{"formula": "elementary step CH3NC(CH2)O* + O* → CH3NC(CH)O* + OH* on Ru(10-11)", "xc": "harmonic transition-state theory on r2SCAN+rVV10//rev-vdW-DF2", "remark": "the same calculation in rev-vdW-DF2 missed its lab check on barriers", "log10 k_fwd (s⁻¹ per site, unit coverages) at 200 °C": -1.3, "log10 k_fwd (s⁻¹ per site, unit coverages) at 300 °C": 1.2, "log10 k_fwd (s⁻¹ per site, unit coverages) at 400 °C": 3.1, "log10 kb (s⁻¹ per site, unit coverages) at 300 °C": 4.5}